{"formula": "hydroxylated HfO₂ (monoclinic) (1̄11), 2.3 terminal + 2.3 bridging OH/nm^2", "case": "reaction O-H* + O-Hf(C5H5)(NMe2)2* → (O)2Hf(C5H5)(NMe2)* + HNMe2 (later ligand exchange; following O-H* + HfCp(NMe2)3 → O-Hf(C5H5)(NMe2)2* + HNMe2; the grafted Hf is bonded to two O of the surface), slab model with a 1.31 nm² lateral cell", "xc": "transition-state theory on RPBE//r²SCAN+rVV10", "remark": "r2SCAN+rVV10 missed its lab check on barriers; a higher saddle may lie on the way", "log10 of the rate constant of crossing the barrier in s⁻¹ (100 °C)": 10.2, "log10 of the rate constant of crossing the barrier in s⁻¹ (200 °C)": 10.9, "log10 of the rate constant of crossing the barrier in s⁻¹ (300 °C)": 11.4, "log10 of the rate constant of crossing the barrier in s⁻¹ (400 °C)": 11.7}
{"formula": "transition state in the aqueous cleavage of the Al-O bond of AlF2(H2O)-OAl(OH)2(H2O) (a cluster model of Al2O3) by water", "case": "3 further explicit waters, in pure water, hydrolysis; at this point: Al-O breaks", "xc": "ωB97M-V/SMD//B3LYP-D4", "Al-O Wiberg bond order (bond to the leaving group)": 0.10, "intrinsic atomic orbital charge on the central Al [e]": 1.56, "intrinsic atomic orbital charge on the leaving O [e]": -0.90}
{"formula": "the gas-phase dissociative electron attachment e⁻ + Si(NMe2)3(OiPr) → Si(NMe2)2(OiPr)⁻ + NMe2", "xc": "r²SCAN-D4//ωB97X-D3(BJ)", "remark": "not checked against measurements", "thermochemical threshold energy at 0 K [eV]": 2.87}
{"formula": "gaseous Mo(MeCp)(CO)(NO)", "case": "name: carbonyl(methylcyclopentadienyl)(nitrosyl)molybdenum", "xc": "ωB97M-V//ωB97X-D3(BJ)", "remark": "not checked against measurements; the double hybrid and the other functionals disagree", "vertical ionization energy [eV]": 7.08, "adiabatic ionization energy [eV]": 6.92}
{"formula": "WAl5", "sg": "P6322", "case": "(10-11) surface, outer planes as cut: W/Al/W/Al at depths of 0.0/0.3/0.6/0.9 Å", "xc": "rev-vdW-DF2", "remark": "not checked against measurements", "surface energy (at mid-range chemical potentials) [J/m2]": 2.87, "surface energy (Al-poor limit) [J/m2]": 2.77, "surface energy (Al-rich limit) [J/m2]": 2.97}
{"formula": "the gas-phase dissociation AlCl2(SH) → AlCl2 + SH", "xc": "B2GP-PLYP-D3(BJ)//ωB97X-D3(BJ)", "remark": "not checked against measurements", "bond dissociation energy at 0 K [eV]": 3.93}
{"formula": "zinc-blende Si₀.₅Ge₀.₅", "case": "Y-for-Si substitution, alloy with ordered site occupancy, spin-only moment 0 μ_B at charge state +1, 1 μ_B at charge state 0", "xc": "HISS", "remark": "one vibration describes it poorly; from an extrapolated curve; such barriers missed their lab check, and real ones can be far lower", "Marcus capture barrier (hole capture at charge 0) [eV]": 0.02}
{"formula": "(2×1)-reconstructed silicon (100) surface with one fluorine atom bonded to each dimer atom", "case": "one impact of a neutral 25 eV Ar atom, incident along the normal, on a line that passes 1.28 Å from F 1.5 Å above the top and 1.26 Å from Si at the top, slab at 0 K", "xc": "r²SCAN molecular dynamics", "remark": "not checked against measurements; one trajectory, not a mean", "number of the slab's bonds left broken (between the atoms that remain, after relaxing)": 2, "number of new bonds in the slab (between the atoms that remain, after relaxing)": 1}
{"formula": "dissociative electron ionisation of an isolated TiF₄(CO) molecule giving neutral TiF₃(CO), F⁺ and 2 outgoing electrons", "xc": "r²SCAN-D4//ωB97X-D3(BJ)", "remark": "not checked against measurements", "thermochemical threshold energy at 0 K [eV]": 23.17}
{"formula": "rock-salt MgO with 4 Ca for Mg in 16 formula units", "case": "one quasi-random cell, stress-free, space group P1, pseudocubic axes a ≤ b ≤ c, single domain at 0 K and fixed strain", "xc": "r²SCAN+rVV10 with PBEsol's Born charges and ε∞", "remark": "this method missed its lab check; r2SCAN+rVV10 misses the rise in permittivity seen in real (Be,Mg)O films", "mean static permittivity": 14.3, "static permittivity along a": 13.2, "static permittivity along b": 14.2, "static permittivity along c": 15.6}
{"formula": "cubic Laves phase Mo₂Hf", "case": "crystal structure from r2SCAN", "xc": "r²SCAN + Boltzmann transport with a constant mean free path", "remark": "this method missed its lab check; the bands' parts of the mean Hall coefficient nearly cancel, so unequal scattering could change even its sign", "ordinary weak-field Hall coefficient at 295 K (negative if electron-like) [×10⁻¹⁰ m³/C]": 0.043}
{"formula": "gas-phase dissociative electron attachment e⁻ + SiH(OMe)2 → SiH(OMe) + OCH3⁻", "xc": "PBE0-D3(BJ)//ωB97X-D3(BJ)", "remark": "not checked against measurements", "thermochemical threshold energy at 0 K [eV]": 1.92}
{"formula": "single Rh atom adsorbed on Ti(0001)", "xc": "transition-state theory on r²SCAN+rVV10 with PBEsol's prefactor", "remark": "this method missed its lab check on barriers", "rate per path of hopping in the easiest direction (25 °C) [s⁻¹]": 5.4e+08, "rate per path of hopping in the easiest direction (100 °C) [s⁻¹]": 3e+09, "rate per path of hopping in the easiest direction (250 °C) [s⁻¹]": 2e+10, "rate per path of hopping in the easiest direction (400 °C) [s⁻¹]": 6e+10}
{"formula": "diamond (C)", "case": "Se substitutional, 1×10²⁰ cm⁻³ of defects in the +2 charge state, neglecting phonon-carrier scattering", "xc": "PBEsol (partly with r²SCAN force constants) + T-matrix and Boltzmann transport", "remark": "the same calculation in r2SCAN missed its lab check on dopants that give free carriers; from a small supercell, whose images affect the defect strongly", "lattice thermal conductivity at 300 K (with only the defect's mass change) [W/(m K)]": 591, "lattice thermal conductivity at 300 K (with only the defect's force-constant change) [W/(m K)]": 1270}
{"formula": "isolated neutral Ne–K diatomic system", "case": "lowest state found, referenced to the free atoms", "xc": "scalar-relativistic ωB97M-V", "remark": "not checked against measurements", "interaction energy (0.4 Å apart) [eV]": 912.9, "interaction energy (0.45 Å apart) [eV]": 690.9, "interaction energy (0.5 Å apart) [eV]": 516.6, "interaction energy (0.6 Å apart) [eV]": 288.4, "interaction energy (0.7 Å apart) [eV]": 169.1, "interaction energy (0.8 Å apart) [eV]": 105.5}
{"formula": "dissociative electron attachment to gas-phase HfHF₂ yielding HfHF⁻ + F", "xc": "B2GP-PLYP-D3(BJ)//ωB97X-D3(BJ)", "remark": "not checked against measurements", "thermochemical threshold energy at 0 K [eV]": 6.42}
{"formula": "(2×1)-reconstructed Ge(100) surface with each dimer atom capped by a single H", "case": "gain peak (mostly the C-H stretch of CH3 bonded to N; the lower in wavenumber of 2 such) in the infrared difference spectrum (after less before, reacting groups only, field normal to the surface, 20 cm-1 line width) of the step Ge-H* + SiMe3(NMe2) → Ge-NMe2* + SiHMe3, computational cell 1.3 nm² in area", "xc": "r²SCAN+rVV10", "remark": "the product may have lower forms", "harmonic wavenumber [cm-1]": 2929}
{"formula": "diffusion of Cl atoms along the Σ5 (310) symmetric tilt grain boundary ([001] tilt axis) in bcc Mo", "xc": "GGA-PBEsol", "remark": "the same calculation in r2SCAN missed its lab check", "energy of the substitutional Cl above the most stable state of Cl there [eV]": 0.00, "energy of the Cl interstitial or interstitialcy above the most stable state of Cl there [eV]": 0.07}
{"formula": "H₃PO₄ + B(OH)₂(OB(OH)₂) → P(O)(OH)₂(OB(OH)₂) + B(OH)₃ (in aqueous solution)", "case": "1 M undissociated species in pure water, implicit solvent only", "xc": "PBE0-D3(BJ)/SMD//B3LYP-D4", "remark": "checked against only a few measurements", "Gibbs energy of reaction at 25 °C [kJ/mol]": -1.0}
{"formula": "H_ad–Ti_W complex, free-standing 2H-phase WSe₂ single layer", "xc": "rev-vdW-DF2", "remark": "the same atoms are lower as another defect; a lower bound, as the guest's own compounds aren't counted; not checked against measurements", "formation energy when neutral (W-rich, with Ti from hcp Ti and H from H2 gas) [eV]": -0.17, "formation energy when neutral (Se-rich, with Ti from hcp Ti and H from H2 gas) [eV]": -1.65}
{"formula": "pristine RuAl (110) facet", "case": "C atom (bonded to O and 2 C, and to Ru of the surface) of intact adsorbed acetone, at a coverage of 1.00/nm²", "xc": "r²SCAN+rVV10", "bond length C-O [Å]": 1.41, "bond length C-C [Å]": 1.51, "bond length C-Ru (to the surface) [Å]": 2.10, "height above the adsorbate-free surface's top heavy atom [Å]": 2.0}
{"formula": "Cu", "sg": "Fm3̄m", "case": "freestanding 3.1 nm thick membrane with (111) surface orientation, made, 15-atomic-layer film with current flowing along [12̄1] at 300 K", "xc": "PBEsol on rescaled r²SCAN geometries", "remark": "not checked against measurements", "ballistic conductance per width (Fermi level shifted by -0.2 eV) [G₀/nm]": 42.9, "ballistic conductance per width (Fermi level shifted by -0.1 eV) [G₀/nm]": 43.2, "ballistic conductance per width (Fermi level shifted by +0.1 eV) [G₀/nm]": 43.8, "ballistic conductance per width (Fermi level shifted by +0.2 eV) [G₀/nm]": 43.8}
{"formula": "beta-Ga₂O₃", "sg": "C2/m", "case": "Fe-for-Ga substitution, Ga site type: 6 × O at mean 2.00 Å, spin polarization 5 μB at q = 0 and 4 μB at q = -1", "xc": "r²SCAN", "remark": "one charge would lose its carrier to a band; this level is far from its measurements; from an extrapolated curve; such values missed their lab check", "relaxation energy (charge -1, from the geometry of charge 0) [eV]": 0.62, "Huang Rhys factor (charge -1, from the geometry of charge 0)": 12}
{"formula": "I atom transfer from adsorbed NbI₄ to the Si-terminated NbSi₂(101̄2) surface, leaving NbI₃*", "xc": "harmonic transition-state theory on r²SCAN+rVV10//rev-vdW-DF2", "remark": "the same calculation in rev-vdW-DF2 missed its lab check on barriers; the surface itself rearranges", "log10 of the forward rate constant in s⁻¹ (200 °C)": 9.7, "log10 of the forward rate constant in s⁻¹ (300 °C)": 10.2, "log10 of the forward rate constant in s⁻¹ (400 °C)": 10.5, "log10 of the backward rate constant in s⁻¹ (300 °C, per site at unit coverages)": 7.1}